DFT results

Calculations on Bi2Sb2STe5 (P2/m) with r2SCAN+rVV10 (remark: doubtful: it includes the strain energy of another functional's geometry) yield a formation energy per atom of -0.2 eV atom⁻¹. With WC, we obtain for MnFe2Ni3 (P4/mmm) (remark: doubtful: it includes the strain energy of another functional's geometry) a formation energy per atom of 0.0 eV atom⁻¹. With r²SCAN, we obtain for Au₃In (#59) a formation energy per atom of -0.1 eV atom⁻¹. With r²SCAN, we obtain for CSi2Ge (Pmn21) a formation energy per atom of 0.2 eV atom⁻¹. Calculations on ordered In₀.₂₅Ga₀.₃₇₅Al₀.₃₇₅As (#160) with r²SCAN yield a formation energy per atom of -0.5 eV atom⁻¹. With GGA-PBEsol, we obtain for SrLa4Se5 (I4/mmm) a formation energy per atom of -2.0 eV atom⁻¹. With HSE, we obtain for Ga₄Al₂PSb₅ (#146) a formation energy per atom of -0.3 eV atom⁻¹. Calculations on Co5Ge3 (P63/mcm) with r2SCAN+rVV10 (remark: doubtful: it includes the strain energy of another functional's geometry) yield a formation energy per atom of 0.0 eV atom⁻¹. With GGA-PBEsol, we obtain for ThCrS₃ (#62) (remark: not the ground state) a formation energy per atom of -1.4 eV atom⁻¹. With r2SCAN+D3(BJ), we obtain for CuInSbS₄ (#74) a formation energy per atom of -0.5 eV atom⁻¹. Calculations on TiAuZn2 (F-43m) with PET-OMat-S (machine-learned potential) yield a formation energy per atom of -0.3 eV atom⁻¹. Calculations on La6AlSb2 (P-62m) with optB88-vdW (remark: doubtful: it includes the strain energy of another functional's geometry) yield a formation energy per atom of -0.7 eV atom⁻¹. Calculations on Mg4Hf3ZrRh4Ga4 (P-43m) with r²SCAN yield a formation energy per atom of -0.6 eV atom⁻¹. Calculations on ordered Ti₂ZnAl₀.₅Ga₂.₅ (#8) with GGA-PBEsol yield a formation energy per atom of -0.5 eV atom⁻¹. With PET-OMat-S+D3(BJ) (machine-learned potential), we obtain for Bi₃As₅Te₆ (#6) a formation energy per atom of 0.0 eV atom⁻¹. Calculations on TiHf₂S₆ (#162) with r²SCAN (remark: doubtful: it includes the strain energy of another functional's geometry) yield a formation energy per atom of -1.7 eV atom⁻¹. With r²SCAN, we obtain for AlGaTeSe4 (I-4) a formation energy per atom of -0.6 eV atom⁻¹. Calculations on Sc₂Te₃ (#167) with SevenNet-l3i5+D3(BJ) (machine-learned potential) yield a formation energy per atom of -1.2 eV atom⁻¹. Calculations on ordered Mg₀.₅Cd₀.₂₅Hg₀.₂₅Se (#8) with OFR2 (remark: doubtful: it includes the strain energy of another functional's geometry) yield a formation energy per atom of -0.9 eV atom⁻¹. Calculations on Nb4Rh4AsP3 (Pm) with RPA@r2SCAN yield a formation energy per atom of -0.9 eV atom⁻¹. Calculations on Mg₃Ag₄Al (#139) with SOGGA (remark: doubtful: it includes the strain energy of another functional's geometry) yield a formation energy per atom of -0.2 eV atom⁻¹. With PET-OMAD-S+D3(BJ) (machine-learned potential), we obtain for ZnSbI (#63) a formation energy per atom of -0.4 eV atom⁻¹. Calculations on Mg₃N₂ (#194) with DFT-LDA (remark: doubtful: it includes the strain energy of another functional's geometry) yield a formation energy per atom of -0.8 eV atom⁻¹. Experimentally, Mg3N2 (cubic, Ia-3) has a formation enthalpy of -461 kJ/mol, or -0.956 eV/atom. Calculations on Ge₄RuP₄ (#1) with GGA-PBEsol yield a formation energy per atom of -0.3 eV atom⁻¹.